Simulation summary

When the reaction Ru(EtCp)* + H2 → RuH(EtCp)* + H* (with that H on an atom that held the fragment) on amorphous HfO2 surface with an OH density of 6.7 nm⁻² and chemisorbed O-Ru(EtCp)* formed when Ru(EtCp)(dmpd) reacts at O-H* and releases Hdmpd (in-plane cell area 1.19 nm²) is calculated with rev-vdW-DF2//r²SCAN+rVV10 (remark: not checked against measurements; one patch of a glass that a learned potential made; the reference surface relaxed to a lower form), the reaction energy (from the separated reactants to the adsorbed products, with the surface annealed) is 0.40 eV.